{"compound": "polar orthorhombic (Pca21) Hf0.5Zr0.5O2 with Gd on 12.5% of the cation sites, Ti on 6.25% of the cation sites and compensating vacancies on 3.12% of the O sites", "system": "stress-free, one quasi-random Hf13Zr13Gd4Ti2O62 cell, single domain, axis 1 the long one and 3 along the polarization as counted from fluorite", "method": "r2SCAN+rVV10", "remark": "the polar phase is strongly distorted", "clamped-ion piezoelectric constant e33 [C/m²]": 0.46, "internal-relaxation part of the piezoelectric stress coefficient e33 [C/m²]": -1.19, "unrelaxed-ion elastic constant C33 [GPa]": 433}
{"compound": "gaseous ZrHCl2⁻", "system": "triplet, anion of: dichlorohydridozirconium", "method": "ωB97M-V//ωB97X-D3(BJ)", "remark": "the singlet is spin-contaminated, so the true gap may differ much; a ground state's spin is unsure", "ΔE_elec(singlet − triplet) [eV]": 0.08}
{"compound": "amorphous Si3N4 with 4.3 NH2 and 4.3 NH per nm²", "system": "HfCl4 adsorbed on a full inhibitor layer of methanesulfonic acid (bound by MeSO3H + NH2* → CH3SO3* + NH3; 3.4 per nm²), less one molecule per cell,, 1.16 nm² cell", "method": "transition-state theory on ωB97M-V//r2SCAN+rVV10", "remark": "not checked against measurements; a better pose may have been missed; one patch of a glass that a learned potential made; the slab has a lower form; with estimated vibrations", "activation energy of non-dissociative desorption at 250 °C (Arrhenius) [eV]": 1.36, "log10 k_des (k_des in s⁻¹) for desorption of the intact molecule at 150 °C": 1.9, "log10 k_des (k_des in s⁻¹) for desorption of the intact molecule at 250 °C": 5.1, "log10 k_des (k_des in s⁻¹) for desorption of the intact molecule at 350 °C": 7.2}
{"compound": "regular Zn–O bond near the interface between amorphous InGa3Zn2O8 and amorphous HfO2 on top of it", "system": "0.3 Å into the amorphous HfO2 from interface 1, total charge 0, reaction: Zn-O + H2O → Zn-OH + H-O", "method": "RPBE", "remark": "one path at one site in one model; not checked against measurements", "energy of the reaction-path starting point relative to the neutral site and H2O at infinite separation [eV]": 0.87, "apparent activation energy relative to the separated neutral site and gas-phase H2O [eV]": 1.91, "relative energy of the final state (zero: separated neutral site and H2O gas molecule) [eV]": 1.05}
{"compound": "Al7BN8", "space_group": "Cm", "system": "molybdenum incorporated on the boron sublattice, an ordered alloy", "method": "HSE06", "remark": "less sure for a partly filled d or f shell; a charge may not be stable; the carriers may be the host's own; the host's gap may be too narrow", "transition level (-/3-) above Ev [eV]": 4.95, "transition level (-/3-) below Ec [eV]": 0.10}
{"compound": "amorphous InGaZnO4", "system": "O atom (bonded to 1 In, 2 Ga and 1 Zn; 3.67 Å from the defect) at an O vacancy holding two H (charge 0; as two H on metals; the missing O was bonded to 2 Ga and 1 Zn; nearest metals Ga at 1.9 Å, Zn at 2.1 Å, Ga at 2.5 Å, Ga at 3.1 Å and Zn at 3.4 Å)", "method": "HSE06 on r2SCAN geometries", "remark": "such values missed their lab check; a learned potential made the glass", "C_Q (e²qQ/h) of ¹⁷O [MHz]": -3.28}
{"compound": "rock-salt MgO", "system": "technetium incorporated on the magnesium sublattice, in its lowest form at each charge", "method": "DD-r2SCAN", "remark": "not checked against measurements", "Ω_rel at q = 0 [Å3]": 3.4}
{"compound": "single Ti atom adsorbed on Ru(0001) with a monolayer of H in the fcc hollow sites", "method": "transition-state theory on r2SCAN+rVV10", "remark": "this method missed its lab check on barriers; it has partly or wholly broken a bond of the surface", "single-path hopping rate in the most favorable direction at 25 °C [s⁻¹]": 710, "single-path hopping rate in the most favorable direction at 100 °C [s⁻¹]": 65000, "single-path hopping rate in the most favorable direction at 250 °C [s⁻¹]": 1.1e+07, "single-path hopping rate in the most favorable direction at 400 °C [s⁻¹]": 2e+08}
{"compound": "bixbyite In2O3", "space_group": "Ia-3", "system": "bismuth incorporated on the indium sublattice, on the In site with 6 O neighbours at a mean 2.19 Å, net spin 0 μB at charge +2 and 1 μB at charge +1, in a metastable form at charge +2", "method": "DD-r2SCAN", "configuration-coordinate difference ΔQ between the q = +2 and q = +1 equilibrium geometries [amu^½ Å]": 1.64, "maximum ionic displacement between the +2 and +1 charge states [Å]": 0.13}
{"compound": "the gas-phase dissociation SnMe3(SiH3)⁺ → SnMe2(SiH3) + CH3⁺", "method": "ωB97M-V//ωB97X-D3(BJ)", "remark": "not checked against measurements", "ΔE_diss(0 K) [eV]": 4.28}
{"compound": "(0001)-oriented α-Al2O3 with a hydroxylated surface (15.3 bridging OH sites/nm²)", "system": "band of the rock of CH3 bonded to Si (mixed with the bend of OH bonded to two Al; the highest in wavenumber of 3 such; 4 modes per cell) at the reacting site after the step O-H* + SiMe3(NMe2) → O-SiMe3* + HNMe2, 1.4 nm² cell", "method": "PBEsol", "remark": "not checked against measurements; the product may have lower forms; rough, from few k-points", "IIR per cell (in-plane, x + y) [km/mol]": 220}
{"compound": "bare Mo(110)", "system": "reaction [CH2O]* + Mo(cht)(CO)3 → [CH2O]Mo(cht)(CO)2* + CO (Mo(cht)(CO)3 = tricarbonyl(cycloheptatriene)molybdenum) at a full inhibitor layer of trimethoxy(propyl)silane (bound by Si(nPr)(OMe)3 → SiC5H13O2* + CH2O* + ½ H2; 2.0 per nm²), 1.54 nm² cell", "method": "r2SCAN+rVV10", "remark": "not checked against measurements; a spectator ligand has slipped on or left its metal", "energy of the adsorbed products relative to the separated reactants [eV]": 1.18, "E(separated products) − E(separated reactants) [eV]": 2.45}
{"compound": "clean Rh(111) surface", "system": "C atom (bonded to O and S) of intact adsorbed COS, coverage 1.01 per nm²", "method": "r2SCAN+rVV10", "remark": "at best metastable, as a reacted form is lower", "bond length d(C-O) [Å]": 1.15, "bond length d(C-S) [Å]": 1.59, "height above the topmost non-hydrogen atom of the adsorbate-free surface [Å]": 3.0}
{"compound": "HfCl4 on bare silicon(111), (2×2) with adatoms and rest atoms", "system": "coverage 0.65 per nm², reacted: split into HfCl3 (on Si) and Cl (on Si), 1 Hf-Cl bond opened", "method": "RPBE-D3//r2SCAN+rVV10", "remark": "the same calculation in r2SCAN+rVV10 missed its lab check; other products may be lower", "reactive adsorption energy relative to the gas-phase molecule (negative = exothermic) [eV]": -1.36}
{"compound": "gaseous TeH(NCO)⁺", "system": "doublet, cation of: hydrido(isocyanato)tellurium", "method": "ωB97X-D3(BJ)", "Te–H distance [Å]": 1.657, "Te–N distance [Å]": 1.922, "H–Te–N angle [degrees]": 92}
{"compound": "AlH(CH3)Cl* fragmentation step giving AlHCl* + CH3* on a θ-CuAl2(001) slab terminated by Al", "method": "RPBE//rev-vdW-DF2", "barrier height from the adsorbed reactant to the transition state [eV]": 0.65, "transition-state energy referenced to the vapor-phase reactant [eV]": -0.54}
{"compound": "gas-phase dissociative ionization e⁻ + SiMe3(CF3) → SiMe2(CF3) + CH3⁺ + 2 e⁻", "method": "ωB97M-V//ωB97X-D3(BJ)", "remark": "not checked against measurements", "thermodynamic threshold energy at 0 K [eV]": 13.83}
{"compound": "electron-attachment-induced fragmentation of vapor-phase GaI3 into GaI2⁻ and neutral I", "method": "ωB97M-V//ωB97X-D3(BJ)", "remark": "not checked against measurements", "thermodynamic threshold energy at 0 K [eV]": -0.54}
{"compound": "amorphous indium gallium zinc oxide with an atomic ratio of In:Ga:Zn = 2:2:1", "system": "O atom (bonded to 1 In, 1 Ga and 1 Zn at 1.82 to 2.13 Å), defect-free, quenched sample 2", "method": "LAK on r2SCAN geometries", "remark": "such values missed their lab check; a learned potential made the glass", "C_Q (e²qQ/h) of ¹⁷O [MHz]": 5.01}
{"compound": "gas-phase dissociation GaHMe → GaH + CH3", "method": "PBE0-D3(BJ)//ωB97X-D3(BJ)", "remark": "not checked against measurements", "D_0 [eV]": 1.52}
{"compound": "alpha-Ga2O3", "system": "phosphorus interstitial, in the growth that favours it most, with chemical potentials relative to the elements of -0.71 eV for P", "method": "r2SCAN with HSE06 band edges", "remark": "a lower state may be missing; not checked against measurements", "defect formation energy at the valence band maximum (q = +1) [eV]": 2.46, "defect formation energy at the valence band maximum (q = -1) [eV]": 11.85}
{"compound": "B3 AlAs", "system": "copper interstitial, with the pure elements as reservoirs", "method": "rev-vdW-DF2 with HSE06 band edges", "remark": "a lower state may be missing; not checked against measurements", "formation energy with the Fermi level at midgap [eV]": 1.32, "favored charge state for the Fermi level at the gap center [e]": 1}
{"compound": "dissociative attachment (e + InO → In + O⁻, gas phase)", "method": "ωB97M-V//ωB97X-D3(BJ)", "remark": "not checked against measurements", "thermodynamic threshold energy at 0 K [eV]": 1.89}
{"compound": "gaseous Pd(acac)2", "system": "name: bis(acetylacetonato)palladium", "method": "ωB97M-V without VV10//ωB97X-D3(BJ)", "remark": "not checked against measurements", "mean electronic polarisability at zero frequency [Å3]": 26.9}
{"compound": "Al(N(CH3)3) adsorbed on Al-terminated Al3Ta(110)", "method": "rev-vdW-DF2", "Bader charge on the adsorbate (net) [e]": 0.13, "ΔWF on adsorption, 1.4 nm² per adsorbate [eV]": -0.98, "highest adsorbate normal-mode frequency (harmonic approximation) [cm-1]": 3028}
{"compound": "disordered RuO2 layer on Ru(0001), with 3.8 OH per nm² (a model of ruthenium's native oxide)", "system": "HfCl4 adsorbed, 1.57 nm² cell", "method": "r2SCAN+rVV10", "remark": "includes a change of the surface's moments; one patch of a glass that a learned potential made", "closest Hf···O contact, Hf of the molecule to O of the surface [Å]": 2.04, "closest Cl···Ru contact, Cl of the molecule to Ru of the surface [Å]": 2.39, "maximum fractional increase in the molecule's Hf-Cl bond length upon adsorption [%]": 14, "Bader charge of the adsorbate [e]": 0.15}
{"compound": "electron-induced loss of a singly charged fluorine cation from gas-phase COF2 leaving neutral FCO and 2 free electrons", "method": "ωB97M-V//ωB97X-D3(BJ)", "remark": "not checked against measurements", "thermodynamic threshold energy at 0 K [eV]": 22.68}
{"compound": "hydroxylated wurtzite ZnO(0001), with 5.6 bridging OH per nm²", "system": "surface Zn atom (bonded to 4 O; 1.2 Å below the adsorbate-free surface's top heavy atom; one of 3 alike) beside the adsorbed product of the step O-H* + GaEt3 → O-GaEt2* + C2H6, coverage 0.92 per nm²", "method": "r2SCAN ΔSCF on r2SCAN+rVV10 geometries", "remark": "its lab check passed, but had no case like this; the slab has an unscreened polarization field; the product may have lower forms", "ΔBE_final(Zn 2p3/2) vs. substrate peak [eV]": 0.21}
{"compound": "free pair of neutral xenon and cesium atoms", "system": "lowest electronic state found, spin-unrestricted", "method": "scalar-relativistic r2SCAN", "excess of α over β electrons at an interatomic distance of 2.6 Å": 1, "excess of α over β electrons at an interatomic distance of 2.8 Å": 1, "excess of α over β electrons at an interatomic distance of 3 Å": 1, "excess of α over β electrons at an interatomic distance of 3.25 Å": 1, "excess of α over β electrons at an interatomic distance of 3.5 Å": 1, "excess of α over β electrons at an interatomic distance of 3.75 Å": 1}
{"compound": "HfO2:(Al,Nb) in the polar Pca2₁ phase, on 12.5% and 12.5% of cation sites respectively", "system": "stress-free, one quasi-random Hf24Al4Nb4O64 cell, uniform polarization reversal with oxygen crossing the cation planes, through Pbcm", "method": "PBEsol", "remark": "the same calculation in r2SCAN+rVV10 missed its lab check; real films switch at far lower fields", "theoretical intrinsic coercivity from the steepest slope of the polarization-reversal path, forward [MV/cm]": 16.5, "Ec,int from the path's maximum slope, backward direction [MV/cm]": 15.2}
{"compound": "Cu2O(100) with 5.6 bridging OH per 100 Å² (model for the native oxide on copper)", "system": "MoOCl4 adsorbed, 1.43 nm² cell", "method": "r2SCAN+rVV10", "remark": "not checked against measurements; an electron probably moves on adsorption", "ΔE_ads for the molecularly adsorbed state (negative = stable) [eV]": -2.82}
{"compound": "gas-phase dissociation MeSH⁺ → SMe⁺ + H", "system": "parent molecule: methanethiol", "method": "ωB97M-V//ωB97X-D3(BJ)", "remark": "not checked against measurements", "ΔE_diss(0 K) [eV]": 3.52}